First-principles data

Task: estimate the BSE on r2SCAN result for SiS2F12 [Pnnm].
Answer: S K-edge XLD 1.41 Mb and Bethe-Salpeter exciton binding energy E$_b$ of the first S 1s absorption peak 7.2 eV

Q: What does BSE on r2SCAN give for SOF$_2$ [Pmn2$_1$]?
A: The S K-edge XLD is 1.83 Mb and the Bethe-Salpeter exciton binding energy E$_b$ of the first S 1s absorption peak is 7.0 eV.

Q: What does BSE on r2SCAN give for (SF$_3$)(BF$_4$) [Cmc2$_1$]?
A: The S K-edge XLD is 2.12 Mb and the Bethe-Salpeter exciton binding energy E$_b$ of the first S 1s absorption peak is 7.9 eV.

Task: estimate the BSE on r2SCAN result for Bi$_4$Se$_5$S [C2/m].
Answer: S K-edge XLD 0.24 Mb and Bethe-Salpeter exciton binding energy E$_b$ of the first S 1s absorption peak -2.0 eV

Task: estimate the BSE on r2SCAN result for SiSF$_8$ [P2$_1$/m].
Answer: S K-edge XLD 2.12 Mb and Bethe-Salpeter exciton binding energy E$_b$ of the first S 1s absorption peak 7.4 eV

Task: estimate the BSE on r2SCAN result for SO$_2$ [Aea2].
Answer: S K-edge XLD 0.87 Mb and Bethe-Salpeter exciton binding energy E$_b$ of the first S 1s absorption peak 5.8 eV